{"formula": "Eu2Ta2O7Cl2", "sg": "C2/m, no. 12", "xc": "GGA-PBEsol", "f-electron excitation energy to the unoccupied bands in the Hubbard-I approximation [eV]": 8.9}
{"formula": "matlockite-type PrOCl", "xc": "GGA-PBEsol", "f-electron excitation energy to the unoccupied bands in the Hubbard-I approximation [eV]": 5.6}
{"formula": "EuIrCu", "sg": "Imma, no. 74", "xc": "GGA-PBEsol", "f-electron excitation energy to the unoccupied bands in the Hubbard-I approximation [eV]": 6.1}
{"formula": "EuOCl", "sg": "R-3m, no. 166", "xc": "GGA-PBEsol", "f-electron excitation energy to the unoccupied bands in the Hubbard-I approximation [eV]": 8.1}
{"formula": "CmTa4C5", "sg": "C2/m", "xc": "GGA-PBEsol", "f-electron excitation energy to the unoccupied bands in the Hubbard-I approximation [eV]": 2.3}
{"formula": "NaEuS2", "sg": "R-3m, no. 166", "xc": "GGA-PBEsol", "f-electron excitation energy to the unoccupied bands in the Hubbard-I approximation [eV]": 7.6}
{"formula": "RbEuV2O7", "sg": "R3, no. 146", "xc": "GGA-PBEsol", "f-electron excitation energy to the unoccupied bands in the Hubbard-I approximation [eV]": 7.5}
{"formula": "USbSe", "sg": "P4/nmm, no. 129", "xc": "GGA-PBEsol", "f-electron excitation energy to the unoccupied bands in the Hubbard-I approximation [eV]": 1.0}
{"formula": "LaEu2Pd4As4", "sg": "Pmmm, no. 47", "xc": "GGA-PBEsol", "f-electron excitation energy to the unoccupied bands in the Hubbard-I approximation [eV]": 0.6}
{"formula": "Sm2Mg5Ni2Cd", "sg": "C2/m, no. 12", "xc": "GGA-PBEsol", "f-electron excitation energy to the unoccupied bands in the Hubbard-I approximation [eV]": 5.2}
{"formula": "U2TaWN6", "sg": "C2/m", "xc": "GGA-PBEsol", "f-electron excitation energy to the unoccupied bands in the Hubbard-I approximation [eV]": 3.4}
{"formula": "Li3NdBi2", "sg": "P-3m1, no. 164", "xc": "GGA-PBEsol", "f-electron excitation energy to the unoccupied bands in the Hubbard-I approximation [eV]": 5.8}
{"formula": "EuIr2", "sg": "Fd-3m, no. 227", "xc": "GGA-PBEsol", "f-electron excitation energy to the unoccupied bands in the Hubbard-I approximation [eV]": 6.1}
{"formula": "Li2EuAlO4", "sg": "I-42m, no. 121", "xc": "GGA-PBEsol", "f-electron excitation energy to the unoccupied bands in the Hubbard-I approximation [eV]": 8.5}
{"formula": "SmMo2Al4", "sg": "I4/mmm, no. 139", "xc": "GGA-PBEsol", "f-electron excitation energy to the unoccupied bands in the Hubbard-I approximation [eV]": 4.8}
{"formula": "NaYbSi2O6", "sg": "C2/c", "xc": "GGA-PBEsol", "f-electron excitation energy to the unoccupied bands in the Hubbard-I approximation [eV]": 7.9}